orthorhombic Co3NiSi8 [Pmmm]
functional: PBE
a-axis lattice constant: 3.792 angstrom
lattice parameter b: 5.371 angstrom
c-axis lattice parameter: 7.596 angstrom
ρ: 4.939 g/cc
nearest-neighbor distance averaged over all atoms: 2.312 angstrom
shortest Ni–neighbor distance in the first coordination shell: 2.333 angstrom

rhombohedral Pb3CdSSe3 [R3m], (0001) plane strained biaxially by +2%
functional: PBEsol
a-axis lattice constant: 4.286 angstrom
c-axis lattice parameter: 40.05 angstrom
ρ: 7.841 g/cc
nearest-neighbor distance averaged over all atoms: 2.949 angstrom
shortest Cd–neighbor distance in the first coordination shell: 2.872 angstrom
first-shell Cd bond distance (max.): 2.873 angstrom